{"formula": "layered hexagonal phase of Al0.67Sc0.33N with a gallium cation fraction of 16.7%, constrained to stay flat", "case": "lattice-matched in plane to wurtzite (0001), biaxially strained by 0%, one SQS supercell (Al24Sc16Ga8N48)", "xc": "HSE06 on r2SCAN+rVV10 geometries", "remark": "this method missed its lab check", "calculated electronic band gap (counting any defect levels) [eV]": 2.7}
{"formula": "Ni substituting for Al at the Σ5 (210)[001] symmetric tilt grain boundary in L12 Al3Sc", "case": "most stable site, one solute atom per 1.12 nm²", "xc": "r²SCAN", "distance between the nickel solute and its closest aluminum neighbor [Å]": 2.41, "distance between the nickel solute and its closest scandium neighbor [Å]": 3.06, "volume of the Voronoi polyhedron around the Ni solute [Å3]": 16.3}
{"formula": "I substituting for one Rh atom 2.2 Å beneath the stepped Rh(211) surface", "xc": "RPBE on rescaled rev-vdW-DF2 geometries", "remark": "the same calculation in rev-vdW-DF2 missed its lab check on pure metals; metastable, as a structure with a displaced host atom lies over 1 eV lower", "substitution energy of I for Rh (I referenced to gas-phase HI minus ½ H2, Rh to solid Rh) [eV]": 2.54, "segregation energy E_seg with respect to the same type of site at a depth of 4.5 Å (negative if this site is favoured) [eV]": -0.38}
{"formula": "amorphous indium zinc oxide with an atomic In:Zn ratio of 1:1", "case": "O atom (neighbours Zn at 1.92 Å (which has 4 O), In at 2.15 Å (6 O), In at 2.18 Å (6 O), In at 2.26 Å (6 O)), defect-free, melt-quenched sample 4, broadened by 1 eV, energy scale aligned to the experimental peak of ZnO", "xc": "r2SCAN with a full core hole", "remark": "such values missed their lab check; a learned potential made the glass", "O K-edge absorption threshold (taken at a cross-section of 0.25 Mb) [eV]": 531.95, "centre of gravity of the oxygen K-edge X-ray absorption spectrum over 528–548 eV [eV]": 538.59, "energy position of peak 1 of 3 in the O K-edge X-ray absorption near-edge structure [eV]": 534.2, "O K-edge photoabsorption peak location (no. 2 of 3) [eV]": 538.5, "position of the 3rd of 3 oxygen K-edge X-ray absorption peaks [eV]": 544.0}
{"formula": "B–N bond scission in BN* to give B* and N* on CsCl-structured RuSi(110) with mixed Ru/Si termination", "xc": "RPBE//rev-vdW-DF2", "remark": "the surface itself rearranges; only an estimate, as no saddle converged", "forward barrier Ea,fwd, referenced to the adsorbed reactant [eV]": 1.55}
{"formula": "amorphous In-Ga-Zn oxide (In:Ga:Zn = 2:3:1)", "case": "O atom (bonded to 3 In at 2.09 to 2.16 Å), defect-free, quenched sample 1", "xc": "r²SCAN", "remark": "such values missed their lab check; a learned potential made the glass", "¹⁷O quadrupole coupling C_Q (eQV_zz/h) [MHz]": 3.75, "asymmetry parameter of the nuclear quadrupole interaction": 0.38}
{"formula": "dried amorphous SiO2, with strained, exposed Si and 1.4 free OH per nm²", "case": "O atom (in C3H5O2; bonded to C) of reacted EtCOOH (split into C3H5O2 (on Si) and H (on O)), coverage 0.69 per nm²", "xc": "r2SCAN ΔSCF on r2SCAN+rVV10 geometries", "remark": "not checked against measurements; one small patch, and a learned potential made the glass; the surface is metastable, as it has a lower form; other products may be lower", "core-level O 1s binding-energy shift (relative to O bonded to C in gaseous EtCOOH) [eV]": -0.03, "initial-state part of the O 1s shift (relative to O bonded to C in gaseous EtCOOH) [eV]": 0.92, "final-state (screening) part of the O 1s shift (relative to O bonded to C in gaseous EtCOOH) [eV]": -0.95}
{"formula": "amorphous In-Ga-Zn oxide (In:Ga:Zn = 1:1:4)", "case": "O atom (bonded to 1 In and 3 Zn; 3.65 Å from the defect) at an O vacancy holding one H (charge -1; as H on metal; the missing O was bonded to 4 Zn; nearest metals Zn at 1.1 Å, Zn at 1.6 Å, Zn at 2.2 Å, Zn at 3.2 Å and Zn at 3.3 Å)", "xc": "r²SCAN", "remark": "such values missed their lab check; a learned potential made the glass; metals trap two of the electrons, and in HSE06 such forms are almost never as stable as charge +1; includes a lasting rearrangement of the glass", "¹⁷O quadrupole coupling C_Q (eQV_zz/h) [MHz]": 1.68, "asymmetry parameter of the nuclear quadrupole interaction": 0.48}
{"formula": "dissociative attachment process e + GeHI2 → H + GeI2⁻ in the gas phase", "xc": "CCSD(T)//ωB97X-D3(BJ)", "remark": "not checked against measurements", "thermochemical onset at 0 K [eV]": -0.39}
{"formula": "ferroelectric orthorhombic HfO2", "case": "Y atom occupying a Hf lattice site (Y(Hf)), spin magnetic moments of 1 and 0 μB in charge states 0 and -1, respectively", "xc": "HSE", "remark": "the same atoms are lower as another defect; such energies were too low in their lab check", "photon energy of vertical emission on electron capture at charge 0, if radiative [eV]": 4.11, "Franck-Condon photoionization energy for hole release from charge 0 [eV]": 1.98}
{"formula": "one Mo atom adsorbed on 6% biaxially tensile-strained free-standing pristine graphene", "xc": "RPBE on r2SCAN+rVV10 geometries", "remark": "the same calculation in r2SCAN+rVV10 missed its lab check", "binding energy at the most stable site, relative to the free atom (positive = bound) [eV]": 0.50, "transition-state energy for penetration relative to the free atom [eV]": 3.75}
{"formula": "amorphous 1:3:2 indium-gallium-zinc oxide", "case": "Ga atom (bonded to 4 O at 1.80 to 1.89 Å) (the 4th highest in coupling of 4 such), defect-free, melt-quenched sample 4", "xc": "HSE06 on r2SCAN geometries", "remark": "such values missed their lab check; a learned potential made the glass", "NQCC C_Q for Ga-71 [MHz]": -20.7}
{"formula": "amorphous Ta2O5 with 4.7 OH per nm²", "case": "reaction Ru(tmm)(CO)3 → Ru(tmm)(CO)2* + CO (Ru(tmm)(CO)3 = tricarbonyl(trimethylenemethane)ruthenium) at a full inhibitor layer of ethanol (bound by EtOH + OH* → C2H5O* + H2O; 4.7 per nm²), less one molecule per cell,, 1.27 nm² cell, gas at 10 Pa", "xc": "transition-state theory on rev-vdW-DF2//r2SCAN+rVV10", "remark": "not checked against measurements; a higher saddle may lie on the way; from a constrained structure, not a true saddle; one patch of a glass that a learned potential made; the constraint may raise the top; the slab has a lower form; with estimated vibrations", "log10 of the forward rate constant from the adsorbed state (s⁻¹) at 250 °C": -21.0}
{"formula": "defect complex of Hf_In and H near the interface of amorphous HfO2 on amorphous In3GaZn2O8", "case": "within non-crystalline In3GaZn2O8, 3.1 Å from interface no. 1", "xc": "HSE", "remark": "one site in one model; not checked against measurements", "H binding energy with EF at the valence band edge of a-In3GaZn2O8 (free-atom reference, positive = bound) [eV]": 4.73, "E_bind of H (isolated-atom reference, positive = stable against loss of the atom), EF at mid-gap of amorphous In3GaZn2O8 [eV]": 3.59, "binding energy with respect to atomic H (positive = exothermic binding) at EF = EC of amorphous In3GaZn2O8 [eV]": 2.46}
{"formula": "gaseous AsEt", "case": "name: ethylarsenic", "xc": "binary-encounter-Bethe (BEB) theory on Hartree-Fock orbitals with an ωB97M-V threshold", "remark": "not checked against measurements", "total EI cross section (10 eV) [Å²]": 0.482, "total EI cross section (12 eV) [Å²]": 1.27, "total EI cross section (15 eV) [Å²]": 2.47, "total EI cross section (20 eV) [Å²]": 4.69, "total EI cross section (30 eV) [Å²]": 7.65, "total EI cross section (50 eV) [Å²]": 9.70}
{"formula": "Pca2₁ HfO2 with 6.25% Si on the cation sites", "case": "epitaxial constraint: polar phase (111), biaxial strain 0%, orientation of lowest energy for this phase, 1 SQS, Hf30Si2O64", "xc": "HSE06 on r2SCAN+rVV10 geometries", "remark": "not checked against measurements", "ΔE relative to the polar Pca2_1 film [meV per formula unit]": 0.0}
{"formula": "gas-phase ion-pair formation e⁻ + SiCl2(NEt2) → SiCl(NEt2)⁺ + Cl⁻ + e⁻", "xc": "B2GP-PLYP-D3(BJ)//ωB97X-D3(BJ)", "remark": "not checked against measurements", "thermochemical onset at 0 K [eV]": 7.42}
{"formula": "Ge", "sg": "No. 227", "case": "30° partial dislocation of Shockley type, Burgers vector 1/6⟨112⟩, line along ⟨110⟩, glide plane (111), core structure: glide set, with its core atoms paired along the line, dipole array with cores 19 Å apart", "xc": "dielectric-dependent r2SCAN hybrid on r2SCAN geometries", "remark": "not checked against measurements", "E_core + Eel + ESF per unit length of dislocation [eV/Å]": 0.396}
{"formula": "amorphous indium gallium oxide with an atomic In:Ga ratio of 3:1", "case": "O atom (bonded to 2 In and 1 Ga; 2.70 Å from the defect) at an O vacancy holding two H (charge 0; as two H on metals; the missing O was bonded to 2 In and 2 Ga; nearest metals Ga at 2.1 Å, In at 2.1 Å, Ga at 2.2 Å, In at 2.5 Å and Ga at 3.3 Å)", "xc": "HSE06 on r2SCAN geometries", "remark": "such values missed their lab check; a learned potential made the glass", "¹⁷O quadrupole coupling C_Q (eQV_zz/h) [MHz]": 4.82}
{"formula": "clean Ru(0001)", "case": "surface Ru atom (bonded to 9 Ru, and to O of the adsorbate; level with the adsorbate-free surface's top heavy atom; one of 2 alike) beside intact adsorbed hexafluoroacetylacetone (enol), adsorbed at a surface density of 0.99 × 10¹⁴ per cm²", "xc": "r2SCAN ΔSCF on r2SCAN+rVV10 geometries", "remark": "its lab check passed, but had no case like this", "Ru 3d5/2 core-level binding energy relative to EF (calibrated against one experimental peak) [eV]": 279.73, "Ru 3d5/2 binding energy shift relative to the substrate peak [eV]": -0.27, "Ru 3d5/2 initial-state shift vs. the substrate line [eV]": -0.19, "final-state term of ΔEB(Ru 3d5/2) relative to the substrate peak [eV]": -0.08}
{"formula": "reaction CF3CF2CH3(g) + e⁻ → C2F5(g) + CH3⁻(g)", "case": "parent molecule: 1,1,1,2,2-pentafluoropropane", "xc": "ωB97M-V//ωB97X-D3(BJ)", "remark": "not checked against measurements", "thermochemical onset at 0 K [eV]": 4.22}
{"formula": "formation of Mo(NH)Br3* and Br* from Mo(NH)Br4* on the Mo/N-terminated β-Mo2N(001) slab", "xc": "harmonic transition-state theory on r2SCAN+rVV10//rev-vdW-DF2", "remark": "the same calculation in rev-vdW-DF2 missed its lab check on barriers", "200 °C forward rate constant, log10(k/s⁻¹)": 9.6, "300 °C forward rate constant, log10(k/s⁻¹)": 10.2, "400 °C forward rate constant, log10(k/s⁻¹)": 10.5}
{"formula": "cleavage of the Si–Ge bond by aqueous HF2⁻ in the SiH(GeH3)(SiH3)-GeH3 cluster model of SiGe", "case": "microsolvated by 3 extra waters, 1 mol/L etchant, associative route", "xc": "ωB97M-V/C-PCM//B3LYP-D4", "remark": "this method missed its lab check; the change with temperature is unreliable; ωB97M-V's barriers for Ge and SiGe are far above those from measured etch rates", "log₁₀(k_TST/s⁻¹) per bond (80 °C, [etchant] = 1 M)": -3.9}
{"formula": "surface-bound SiBr3Cl on silicon-terminated NbSi2(10-12)", "xc": "r2SCAN+rVV10//rev-vdW-DF2", "remark": "the same calculation in rev-vdW-DF2 missed its lab check", "adsorption energy, with more negative values meaning stronger binding [eV]": -0.51, "formation energy (gas-phase reference states: HCl, SiH4, HBr, H2) [eV]": -3.68}
{"formula": "aqueous cleavage of the Si-N bond of Si(OH)3-NHSiH3 (a cluster model of silicon nitride) by water (helped by NH4⁺)", "case": "microsolvated by 3 extra waters, 1 mol/L etchant, associative route", "xc": "LC-ωPBE-D3(BJ)/SMD//B3LYP-D4", "remark": "this method missed its lab check; ωB97M-V's Si-N barriers are far below those from measured etch rates", "ΔG‡(25 °C, largest rise from reactants or any earlier minimum) [kJ mol⁻¹]": 70.0, "log₁₀(k_TST/s⁻¹) per bond (25 °C, [etchant] = 1 M)": 0.5}
{"formula": "amorphous InGaZnO4 (cooled at 270 K/ps)", "case": "Ga atom (bonded to 4 O; 3.17 Å from the defect) at interstitial H (charge -1; as H on metal; nearest metals In at 1.8 Å, Zn at 2.0 Å, Zn at 2.5 Å, Ga at 3.2 Å and Zn at 3.2 Å)", "xc": "r²SCAN", "remark": "not checked against measurements; a learned potential made the glass; usually not the lowest form at this charge; includes a lasting rearrangement of the glass; without the cell's charged background, about 0.2 eV higher per unit of positive charge; with the core hole its sign may differ", "Ga 1s BE shift (initial state only) vs. mean Ga BE of the defect-free film [eV]": 0.01, "defect-induced initial-state shift in the Ga 1s binding energy of the same atom [eV]": -0.01}
{"formula": "a-Si3N4 with 4.3 NH2/nm² and 4.3 NH/nm²", "case": "reaction N-H* + Ti(NMe2)4 → N-Ti(NMe2)3* + HNMe2 (Ti(NMe2)4 = tetrakis(dimethylamido)titanium), in-plane cell area 1.16 nm²", "xc": "rev-vdW-DF2//r2SCAN+rVV10", "remark": "r2SCAN+rVV10 missed its lab check on barriers; its edge-sharing tetrahedra may be unusually reactive; one patch of a glass that a learned potential made; the slab has a lower form", "transition-state energy relative to the adsorbed state [eV]": 0.55, "apparent barrier (transition state vs. separated reactants) [eV]": -0.27}
{"formula": "Mg-doped wurtzite ZnO with Mg on 16.7% of cation sites", "case": "film orientation (0001), +2% biaxial strain, Zn40Mg8O48 simulation cell, one quasi-random structure", "xc": "LDA", "remark": "not checked against measurements", "thickness-mode electromechanical coupling coefficient kt² [%]": 16.1}
{"formula": "reaction MoH2Cp2* → MoHCp2* + H* on Mo(110) precovered with 11.4 NH per nm²", "case": "slab cell with a surface area of 1.75 nm²", "xc": "r2SCAN+rVV10//rev-vdW-DF2", "remark": "the same calculation in rev-vdW-DF2 missed its lab check on clean surfaces' barriers; it may split as it lands", "forward barrier Ea,fwd, referenced to the adsorbed reactant [eV]": 1.80}
{"formula": "Si(110) terminated with 1 ML H (one per top Si atom) and loaded with 3.2 HCl/nm²", "case": "1.25 nm² slab cell", "xc": "r2SCAN+rVV10", "remark": "a rebuilt layer, which a real surface needn't reach; from a provisional projection", "mean ICOHP of the intact Si–Si back bonds before modification, for surface Si bonded to 1 H of the added atoms [eV]": -5.54, "avg. ICOHP (Si–Si back bonds, intact), after modification, surface Si bound to 1 added H [eV]": -5.59}
{"formula": "polar-oriented GaN with SiO2 overlayers", "case": "Ga atom (bonded to 4 N at 1.84 to 1.97 Å; 1.8 Å from the defect's centre; 1.5 Å into the GaN from the interface at the N face (000-1) of GaN) at an N dangling bond (backed by three Ga) (charge -1; 1.0 Å into the GaN from the interface at the N face (000-1) of GaN) in a stack", "xc": "HSE06 ΔSCF", "remark": "atoms' shifts narrowly missed their lab check; one small model of the interface", "Ga 2p binding energy shift referenced to the average in the interior of defect-free GaN [eV]": -1.06}
{"formula": "gaseous BaI", "case": "name: barium monoiodide", "xc": "ωB97M-V//ωB97X-D3(BJ)", "remark": "not checked against measurements; the neutral has a lower form", "VIE [eV]": 4.86, "adiabatic EA [eV]": 1.14}